First-principles data

HSE06 run on In5Rh6La(010) surface in No. 65, d_slab = 13.6 Å finished: vacuum work function = 4.51 eV
r²SCAN run on TiCoPtGa, (100) film, about 10 Å thick, with Al for the outermost Ga finished: vacuum work function = 4.35 eV
optB88-vdW run on CuLa3(110) surface in No. 123, d_slab = 12.8 Å finished: vacuum work function = 2.97 eV
r²SCAN run on Pd3Mn2(001) surface in No. 139, d_slab = 15.5 Å (remark: not the ground state) finished: vacuum work function = 4.56 eV
HISS run on Ga4Mn3(10-11) surface in No. 166, d_slab = 10.6 Å finished: vacuum work function = 4.25 eV
rVV10 run on Zn2AuTi, thin (110)-oriented layer, ≈9-Å-thick layer finished: vacuum work function = 4.79 eV
r²SCAN run on Ta2TiC2(110) surface in No. 15, d_slab = 4.4 Å finished: vacuum work function = 3.26 eV
LDA run on RuNiBaGe2(100) surface in No. 119, d_slab = 6.1 Å (remark: doubtful) finished: vacuum work function = 3.21 eV